Calculated properties

Q: What does LAK with a full core hole on r2SCAN geometries give for an O atom (neighbours In at 2.08 Å (which has 6 O), In at 2.18 Å (6 O), In at 2.26 Å (6 O), In at 2.63 Å (5 O); 2.6 Å from the defect) at an O vacancy (charge 0; the missing O was bonded to 2 In and 1 Zn; nearest metals In at 1.7 Å, In at 1.9 Å, Zn at 2.1 Å, In at 3.4 Å and In at 3.5 Å) in a-InGaZnO (In:Ga:Zn = 10:1:1) (1 eV broadening, energies calibrated against the measured ZnO peak) (remark: such values missed their lab check; a learned potential made the glass; it may ionize in a larger cell)?
A: The O K-edge absorption onset at a cross section of 0.25 Mb is 531.26 eV, the centre of gravity of the oxygen K-edge X-ray absorption spectrum over 528–548 eV is 538.19 eV, the O K-edge XAS peak position (1st of 4 peaks) is 533.4 eV, the energy of the 2nd of 4 peaks in the O K-edge XANES is 536.4 eV, the E_peak (O K-edge absorption, peak 3 of 4) is 538.8 eV and the energy of the 4th of 4 peaks in the oxygen K-edge X-ray absorption spectrum is 547.2 eV.

Task: estimate the r2SCAN-D4//ωB97X-D3(BJ) result for the NbO(OH)⁺ + O + 2e⁻ channel in electron ionization of gaseous NbO2(OH) (remark: not checked against measurements).
Answer: thermochemical threshold at 0 K 14.17 eV

Task: estimate the HSE06 ΔSCF on r2SCAN+rVV10 geometries result for a surface O atom (bonded to 2 Si, and to Al of the adsorbate; 1.5 Å below the adsorbate-free surface's top heavy atom) beside intact adsorbed AlEt3 on amorphous SiO2 with 4.1 Si-CH3 groups/nm² (surface coverage 0.69 nm⁻²) (remark: its lab check passed, but had no case like this; one small patch, and a learned potential made the glass; at best metastable, as a reacted form is lower).
Answer: O 1s core ionization energy (relative to the vacuum level of the surface with no adsorbate, calibrated using one experimental peak) 537.79 eV and O 1s binding energy shift relative to the substrate peak 0.52 eV

Task: estimate the transition-state theory on RPBE//r2SCAN+rVV10 result for the reaction SiHCl3(g) → SiHCl2* + Cl* (dissociative adsorption; SiHCl2 goes to the Ge atom and Cl to the Si atom) at two neighbouring rebonded atoms at a step's foot (bare Si and bare Ge) on otherwise H-terminated Si(001)-(2×1) with rebonded SB steps (cell cross-section 4.73 nm² parallel to the surface) (remark: r2SCAN+rVV10 missed its lab check on barriers).
Answer: log10(rate/s⁻¹) per free site from the gas at 1 Torr, 400 °C -1.9, log10(rate/s⁻¹) per free site from the gas at 1 Torr, 600 °C -1.1, log10(rate/s⁻¹) per free site from the gas at 1 Torr, 800 °C -0.5 and log10(rate/s⁻¹) per free site from the gas at 1 Torr, 1000 °C -0.1

Q: What does PBEsol on HSE06 geometries give for Cu on the Hf site in ordered Hf0.5Zr0.5O2 in Pc (polar orthorhombic phase, Hf and Zr in alternate (001) planes, charge 0, spin 3/2, about C1 symmetry, nucleus: Cu with 6 O at 1.96 to 2.17 Å, part of the defect and with the most spin) (remark: transition-metal guests' couplings missed their lab check; a lower, rearranged state exists; the orbital term is left out, and may be large)?
A: The anisotropic part (A∥ − A_iso)/2 of the ⁶³Cu hyperfine interaction is 12.0 MHz.

Q: What does r2SCAN ΔSCF on HSE06 geometries give for an As atom (bonded to 2 Ga at 2.49 Å and 2 In at 2.62 Å; 9.1 Å into the In0.5Ga0.5As from the interface) in a stack of Al2O3/In0.5Ga0.5As(110) stack (remark: atoms' shifts narrowly missed their lab check; one small model of the interface; the alloy is an ordered stand-in)?
A: The ΔBE(As 3d) vs. the In0.5Ga0.5As interior mean is 0.01 eV.

Q: What does RPBE ΔSCF on r2SCAN+rVV10 geometries give for a surface Ni atom (bonded to 5 Si, and to 2 C of the adsorbate; 0.2 Å above the adsorbate-free surface's top heavy atom) beside reacted MgCp2 (split into C5H5Mg (on Ni) and C5H5 (on Ni and Si)) on bare NiSi (010) substrate (Pnma axes, b < a, c) (surface coverage 0.89 nm⁻²) (remark: its lab check passed, but had no case like this; the thin slab distorts; the surface is metastable, as it has a lower form; other products may be lower)?
A: The Ni 2p3/2 binding energy shift relative to the substrate peak is -0.88 eV.

Task: estimate the LAK on r2SCAN geometries result for a Zn atom (bonded to 4 O; 3.00 Å from the defect) at an O vacancy holding two H (charge +2; as one H on metal and a hydroxyl; the missing O was bonded to 4 In; nearest metals In at 1.9 Å, In at 2.2 Å, In at 2.3 Å, In at 2.3 Å and Zn at 3.5 Å) in amorphous indium zinc oxide with an atomic In:Zn ratio of 1:1 (remark: such values missed their lab check; a learned potential made the glass).
Answer: nuclear quadrupole coupling constant C_Q of ⁶⁷Zn 34.3 MHz

Task: estimate the DFT (r2SCAN) result for 4H-SiC (space group P6₃mc) in which Sb replaces 2.08% of the Si atoms (1.0×10²¹ cm⁻³) (periodic array of neutral dopants, site beside 4 C (hexagonal), at the undoped r2SCAN lattice, site symmetry 3m) (remark: not checked against measurements; another form is close in energy, and other methods may prefer it).
Answer: average Sb nearest-neighbor distance 2.066 Å, shortest distance from Sb to an atom in its first coordination shell 2.064 Å, maximum nearest-neighbour distance of Sb 2.071 Å, shift of Sb away from its nominal lattice site 0.00 Å, mean radius R1 of the replaced atom's first coordination shell in the dopant-free host 1.888 Å and direction-averaged linear strain of the lattice at zero stress 0.319 %

Q: What does scalar-relativistic CCSD(T) give for an isolated pair of neutral F and Mo atoms (lowest electronic state found, classical scattering by the repulsive part of the potential, by centre-of-mass energy) (remark: not checked against measurements)?
A: The momentum-transfer cross section at 100 eV is 2.68 Å², the momentum-transfer cross section at 300 eV is 1.64 Å² and the momentum-transfer cross section at 1000 eV is 0.851 Å².

Q: What does DFT-PBEsol give for Ir on W's site at the 1/2⟨111⟩ screw dislocation in W in Im-3m (Burgers vector 1/2⟨111⟩, line along ⟨111⟩, one defect per 8.2 Å of line)?
A: The shortest bond length of Ir at the dislocation core is 2.67 Å, the Löwdin atomic charge of Ir at the dislocation core is 0.26 e, the lowest-energy site to core center distance is 1.5 Å and the Voronoi excess volume of its most favourable core site before segregation is 3.4 %.

Task: estimate the r2SCAN+rVV10 result for the band of the umbrella of SiH3 bonded to Ge (2 modes per cell) at the reacting site after the step Si2H6(g) → SiH3* + SiH3* (at the two atoms of one dimer (bare Ge and bare Ge)) on otherwise H-passivated Ge(001)-(2×1) surface (cell covering 2.6 square nanometres) (remark: the product may have lower forms).
Answer: ω_harm (lowest mode of the band) 845 cm-1, highest harmonic frequency in the band 861 cm-1, harmonic vibrational wavenumber for light polarised along the surface normal 861 cm-1 and harmonic IR band position for light polarized parallel to the surface 845 cm-1